Simulation summary

| Crystal | System | Functional | Distance between the central Cd and the leaving Te [Å] | Imaginary-mode frequency νi (magnitude) [1/cm] | Incipient Cd–O bond length [Å] | Angle between the incoming and leaving groups at the reaction center [deg] |
|---|---|---|---|---|---|---|
| the seventh transition state in the aqueous oxidation of the Cd-Te bond of Cd(OH)(H2O)2-TeH (a cluster model of CdTe) by H2O2 | 3 further explicit waters, etchant at 1 mol/L, multistep oxidation; at this point: Cd-O forms and Cd-Te breaks | B3LYP-D4/C-PCM | 2.878 | 70 | 2.569 | 49 |